We ran PBEsol on GaLu$_3$N$_6$Y$_2$ [P$\bar{6}$m2] and found that its volume is 15.2 A^3/atom.